With DFT-r2SCAN, we obtain for fcc Rh Σ7 (321)[-111] symmetrical tilt boundary containing Cu (replacing the least crowded rhodium atom, one solute atom for every 0.81 nm²) (remark: this method missed its lab check) a solute segregation energy, referenced to a substitutional site in bulk Rh (negative values favour segregation) of -0.09 eV.